Simulation summary

We ran r2SCAN on AlTeS in P21/c (+3% shear strain between [010] and [001]) and found that its strain-induced change in total energy is 5.623 meV atom⁻¹ and its τ_shear is 2.610 GPa.

We ran MACE-MPA-0 (machine-learned potential) on SrCd2Sb2 in P-3m1 (in the SrCd2As2 lattice) and found that its G_VRH is 18.34 GPa, its E_VRH is 51.00 GPa, its elastic stiffness c11 is 119.9 GPa, its elastic stiffness c12 is 72.99 GPa, its elastic stiffness c13 is 57.14 GPa and its elastic stiffness c33 is 95.23 GPa.

We ran PBEsol on Pd4CoIr7 in C2 and found that its magnetic moment is 0.2 μ_B/atom.

When Sn2HfSe5S in Cm is calculated with r2SCAN+D3(BJ), the ΔEf is -0.8 eV per atom.